DFT results

formula  space group  system  functional  remark  result  experiment
Fe5B2Ga  I4/mcm  -  PBEsol  -  DOS near EF (about ±0.4 eV) 0.846 states/eV per atom; spin polarisation near the Fermi level -42.47 %; largest atomic spin magnetic moment 2.064 μB  -
PoBiBr  P3m1  uniaxially strained by +1% along [11-20]  r2SCAN+rVV10  -  hole effective mass (harmonic mean over directions) 0.855 m0; median optical transition energy 3.276 eV; E(ε) − E(0) 0.410 meV/atom; σ_uniaxial (tensile > 0) 0.381 GPa  -
tantalum disulfide  -  2D form  LDA  -  E_vac − EF 5.3 eV  -
C6H4S4  P21/c  at 3 GPa  PBEsol+D3(BJ)  -  hole effective mass (harmonic mean over directions) 1.590 m0  -
Cs6OSe2  P-3m1  P = 1 GPa  mBEEF  -  theoretical minimum direct band gap 2.625 eV  -
AlHf2NbO8  I-4m2  -2.4% equibiaxial strain in (001)  HSE06  -  theoretical minimum direct band gap 4.031 eV; median optical transition energy 10.42 eV; E(ε) − E(0) 18.02 meV/atom; mean biaxial stress (tension positive) -10.00 GPa  -
In3GaNAs3  R3m  P = 4 GPa  HSE06  -  theoretical bandgap energy 0.0 eV  -
SrMnNiAs2  I-4m2  -  r2SCAN  -  wavenumber of the lowest-lying optical phonon at the Brillouin zone centre (negative if imaginary) 90.40 1/cm  -
BaCuSeF  P4/nmm  -  r2SCAN+D3(BJ)  -  theoretical minimum direct band gap 1.734 eV  band gap 3.0 eV (P4/nmm, 298 K, bulk, undoped)
Hg6TeS3Se2  -  2D form, biaxial in-plane strain ε = +0.8%  SCAN  doubtful  electron affinity χ 5.0 eV  -
KNaLiAg3P2  R3m  -  PBEsol  -  CBM effective mass 0.30 m0  -
Ba2SrTi3O9  Amm2  -3% biaxial strain in the (010) plane  PBEsol  -  CBM effective mass 0.79 m0  -
As4S3Te3  Cm  -  LDA  doubtful: it includes the strain energy of another functional's geometry  heat of formation -0.1 eV/atom  -
AgBi2S3Cl  P21/m  +1% equibiaxial strain in (001)  PBEsol  doubtful  hole effective mass (harmonic mean over directions) 0.471 m0  -
Co2NiGa  P4/mmm  spins up-down-up-down  PBEsol  -  average nearest-neighbor distance 2.451 angstrom  -
SbGaO2Se  P4mm  -0.75% biaxial strain in the (001) plane  PBEsol+D3(BJ)  -  E(ε) − E(0) 1.396 meV/atom; mean biaxial stress (tension positive) -1.841 GPa  -